Simulation summary

r²SCAN gives Ru<sub>3</sub>Rh (P6<sub>3</sub>/mmc) a shear elastic modulus of 177 GPa and a Young modulus of 450 GPa.

HSE06 gives Ba4TiSn3O12 (P4/mmm) a theoretical bandgap of 2.8 eV.

r²SCAN gives the (311) face of Sc<sub>11</sub>Os<sub>4</sub> (Fm-3m) an E<sub>surf</sub> of 1.6 J m-2.

DD-r2SCANH with spin-orbit coupling gives Ba<sub>2</sub>PbTeO<sub>6</sub> (C2/m) a theoretical bandgap of 3.7 eV.

r²SCAN gives Ti<sub>2</sub>CuIn (I4/mmm) a cell volume per atom of 17 Å³/atom.

HSE06 gives Ba2InSbO6 (Fm-3m) a theoretical bandgap of 2.7 eV.

r²SCAN predicts that Ba4Lu6O13 (Iba2) has a compression modulus of 107 GPa.

r²SCAN gives the (201) surface of BaAgGa6 (P4/mmm) a work function Φ of 3.6 eV.